First-principles data

orthorhombic ordered W0.5Mo0.5S2 [Cmm2] by r2SCAN and r2SCAN+rVV10 (remark: signs depend on the cell's orientation) => lattice contribution to the linear electro-optic coefficient r13 -0.08 pm/V, lattice contribution to the linear electro-optic coefficient r51 -0.07 pm/V, lattice contribution to the linear electro-optic coefficient r33 0.11 pm/V, lattice contribution to the linear electro-optic coefficient r23 0.05 pm/V, lattice contribution to the linear electro-optic coefficient r42 0.01 pm/V